DFT results

LAK on r2SCAN geometries predicts that a Zn atom (bonded to 4 O at 1.93 to 1.98 Å) (the lower in coupling of 2 such) in amorphous In-Zn oxide (In:Zn = 1:1) (defect-free, quenched sample 3) (remark: such values missed their lab check; a learned potential made the glass) has a nuclear quadrupole coupling constant C_Q of ⁶⁷Zn of 19.5 MHz.
HSE06 on r2SCAN geometries predicts that a Zn atom (neighbours O at 1.91, 1.97 and 2.08 Å; H at 1.61 Å; nearest metal Zn at 3.03 Å; 1.61 Å from the defect) at an O vacancy holding one H (charge -1; as H on metal; the missing O was bonded to 2 In and 1 Zn; nearest metals Zn at 1.8 Å, In at 2.1 Å, In at 2.3 Å, In at 3.3 Å and In at 3.4 Å) in amorphous In-Ga-Zn-O (In:Ga:Zn = 2:1:3) (remark: such values missed their lab check; a learned potential made the glass; metals trap two of the electrons, and in HSE06 such forms are almost never as stable as charge +1; includes a lasting rearrangement of the glass; the sign means little, as η is near 1) has a nuclear quadrupole coupling constant C_Q of ⁶⁷Zn of 26.3 MHz and a η (EFG) of 0.90.
r²SCAN predicts that a Zn atom (bonded to 4 O at 1.93 to 2.01 Å) in amorphous In-Zn-O with In:Zn = 1:5 (defect-free, quenched sample 2) (remark: such values missed their lab check; a learned potential made the glass; the sign means little, as η is near 1) has a nuclear quadrupole coupling constant C_Q of ⁶⁷Zn of -14.8 MHz and a η (EFG) of 0.93.
r2SCAN with semicore states gives a Zn atom (bonded to 4 O at 1.90 to 2.04 Å) in amorphous InGaZnO4 (cooled at 270 K/ps) (defect-free, quenched sample 6) (remark: such values missed their lab check; a learned potential made the glass) a nuclear quadrupole coupling constant C_Q of ⁶⁷Zn of 18.0 MHz.
HSE06 on r2SCAN geometries predicts that a Zn atom (bonded to 5 O at 1.94 to 2.21 Å) in amorphous In-Ga-Zn-O (In:Ga:Zn = 1:1:4) (defect-free, quenched sample 3) (remark: such values missed their lab check; a learned potential made the glass) has a nuclear quadrupole coupling constant C_Q of ⁶⁷Zn of 18.4 MHz.
LAK on r2SCAN geometries gives a Zn atom (bonded to 4 O; 3.57 Å from the defect) at interstitial H (charge -1; as H on metal; nearest metals Zn at 1.6 Å, In at 2.0 Å, Zn at 2.8 Å, Zn at 3.5 Å and Zn at 3.6 Å) in amorphous In-Ga-Zn-O (In:Ga:Zn = 2:1:2) (remark: such values missed their lab check; a learned potential made the glass; usually not the lowest form at this charge) a nuclear quadrupole coupling constant C_Q of ⁶⁷Zn of -19.0 MHz.
LAK on r2SCAN geometries gives a Zn atom (bonded to 4 O; 2.97 Å from the defect) at interstitial H (charge -1; as H on metal; nearest metals Ga at 1.6 Å, Zn at 2.1 Å, Zn at 3.0 Å, In at 3.2 Å and Zn at 3.3 Å) in amorphous In-Ga-Zn-O (In:Ga:Zn = 1:1:2) (remark: such values missed their lab check; a learned potential made the glass; usually not the lowest form at this charge; includes a lasting rearrangement of the glass) a nuclear quadrupole coupling constant C_Q of ⁶⁷Zn of -16.9 MHz.
HSE06 on r2SCAN geometries predicts that a Zn atom (bonded to 4 O; 2.94 Å from the defect) at interstitial H (charge -1; as H on metal; nearest metals Zn at 1.7 Å, Ga at 1.7 Å, Zn at 2.8 Å, Zn at 2.9 Å and Ga at 3.1 Å) in amorphous In-Ga-Zn-O (In:Ga:Zn = 5:1:3) (remark: such values missed their lab check; a learned potential made the glass; usually not the lowest form at this charge; includes a lasting rearrangement of the glass) has a nuclear quadrupole coupling constant C_Q of ⁶⁷Zn of -24.0 MHz.
HSE06 on r2SCAN geometries gives a Zn atom (neighbours O at 1.91, 1.93, 2.06 and 2.11 Å; nearest metal Zn at 2.74 Å; 3.86 Å from the defect) at an O vacancy (charge +2; the missing O was bonded to 1 Ga and 2 Zn; nearest metals Ga at 1.9 Å, Zn at 2.9 Å, Ga at 2.9 Å, Zn at 3.0 Å and Zn at 3.1 Å) in amorphous Ga-Zn oxide (Ga:Zn = 2:1) (remark: such values missed their lab check; a learned potential made the glass) a nuclear quadrupole coupling constant C_Q of ⁶⁷Zn of -25.3 MHz and a η (EFG) of 0.41.
r²SCAN gives a Zn atom (bonded to 4 O at 1.89 to 2.19 Å) in amorphous In-Ga-Zn-O (In:Ga:Zn = 4:2:3) (defect-free, quenched sample 1) (remark: such values missed their lab check; a learned potential made the glass) a nuclear quadrupole coupling constant C_Q of ⁶⁷Zn of -26.2 MHz and a η (EFG) of 0.53.
r²SCAN gives a Zn atom (bonded to 5 O; 2.63 Å from the defect) at interstitial H (charge +1; as a hydroxyl; nearest metals Zn at 2.5 Å, Zn at 2.6 Å, Ga at 2.7 Å, In at 2.7 Å and In at 2.9 Å) in amorphous In-Ga-Zn-O (In:Ga:Zn = 2:2:1) (remark: such values missed their lab check; a learned potential made the glass) a nuclear quadrupole coupling constant C_Q of ⁶⁷Zn of 15.6 MHz and a η (EFG) of 0.62.
HSE06 on r2SCAN geometries predicts that a Zn atom (bonded to 4 O at 1.88 to 2.06 Å) in amorphous In-Ga-Zn-O (In:Ga:Zn = 1:3:2) (defect-free, quenched sample 2) (remark: such values missed their lab check; a learned potential made the glass) has a nuclear quadrupole coupling constant C_Q of ⁶⁷Zn of -29.0 MHz.
HSE06 on r2SCAN geometries predicts that a Zn atom (bonded to 4 O; 3.39 Å from the defect) at an O vacancy holding one H (charge +1; as H on metal; the missing O was bonded to 3 In; nearest metals In at 2.1 Å, In at 2.3 Å, In at 2.6 Å, In at 2.9 Å and In at 3.3 Å) in amorphous In-Ga-Zn-O (In:Ga:Zn = 5:1:6) (remark: such values missed their lab check; a learned potential made the glass) has a nuclear quadrupole coupling constant C_Q of ⁶⁷Zn of 25.3 MHz.
LAK on r2SCAN geometries predicts that a Zn atom (bonded to 4 O at 1.89 to 2.19 Å) in amorphous In-Zn oxide (In:Zn = 1:3) (defect-free, quenched sample 2) (remark: such values missed their lab check; a learned potential made the glass) has a nuclear quadrupole coupling constant C_Q of ⁶⁷Zn of 29.1 MHz.
HSE06 on r2SCAN geometries gives a Zn atom (bonded to 5 O; 3.35 Å from the defect) at an O vacancy holding one H (charge -1; as H on metal; the missing O was bonded to 1 Ga and 2 Zn; nearest metals Zn at 1.8 Å, Zn at 2.1 Å, Zn at 2.7 Å, Zn at 2.7 Å and Ga at 2.9 Å) in amorphous Ga-Zn oxide (Ga:Zn = 1:5) (remark: such values missed their lab check; a learned potential made the glass; metals trap two of the electrons, and in HSE06 such forms are almost never as stable as charge +1) a nuclear quadrupole coupling constant C_Q of ⁶⁷Zn of 22.2 MHz.
LAK on r2SCAN geometries predicts that a Zn atom (neighbours O at 1.87, 1.96 and 1.98 Å; H at 1.77 Å; nearest metal Zn at 2.91 Å; 1.72 Å from the defect) at an O vacancy holding one H (charge +1; as H on metal; the missing O was bonded to 1 Ga and 3 Zn; nearest metals Zn at 1.7 Å, Zn at 1.9 Å, Zn at 2.2 Å, Ga at 2.9 Å and Zn at 2.9 Å) in amorphous In-Ga-Zn-O (In:Ga:Zn = 1:3:6) (remark: such values missed their lab check; a learned potential made the glass) has a nuclear quadrupole coupling constant C_Q of ⁶⁷Zn of -18.4 MHz and a η (EFG) of 0.26.
r²SCAN predicts that a Zn atom (bonded to 4 O at 1.88 to 2.09 Å) in amorphous In-Ga-Zn-O (In:Ga:Zn = 1:2:1) (defect-free, quenched sample 1) (remark: such values missed their lab check; a learned potential made the glass) has a nuclear quadrupole coupling constant C_Q of ⁶⁷Zn of 50.7 MHz and a η (EFG) of 0.63.
r²SCAN predicts that a Zn atom (bonded to 4 O; 3.62 Å from the defect) at an O vacancy holding one H (charge -1; as H on metal; the missing O was bonded to 2 Ga and 1 Zn; nearest metals Ga at 1.6 Å, Ga at 1.7 Å, Zn at 2.1 Å, Zn at 2.6 Å and Zn at 3.5 Å) in amorphous Ga-Zn-O with Ga:Zn = 1:2 (remark: such values missed their lab check; a learned potential made the glass; metals trap two of the electrons, and in HSE06 such forms are almost never as stable as charge +1) has a nuclear quadrupole coupling constant C_Q of ⁶⁷Zn of 30.9 MHz and a η (EFG) of 0.75.
HSE06 on r2SCAN geometries gives a Zn atom (bonded to 4 O; 2.43 Å from the defect) at interstitial H (charge +1; as a hydroxyl; nearest metals Zn at 2.4 Å, In at 2.7 Å, In at 2.7 Å, In at 2.7 Å and Ga at 3.4 Å) in amorphous In-Ga-Zn-O (In:Ga:Zn = 3:1:2) (remark: such values missed their lab check; a learned potential made the glass; the sign means little, as η is near 1) a nuclear quadrupole coupling constant C_Q of ⁶⁷Zn of -20.4 MHz.
HSE06 on r2SCAN geometries gives a Zn atom (bonded to 4 O; 3.69 Å from the defect) at an O vacancy holding one H (charge +1; as H on metal; the missing O was bonded to 2 Ga and 2 Zn; nearest metals Zn at 1.6 Å, Zn at 1.9 Å, Ga at 3.1 Å, Zn at 3.1 Å and Ga at 3.2 Å) in amorphous Ga-Zn oxide (Ga:Zn = 1:1) (remark: such values missed their lab check; a learned potential made the glass; includes a lasting rearrangement of the glass) a nuclear quadrupole coupling constant C_Q of ⁶⁷Zn of -16.6 MHz.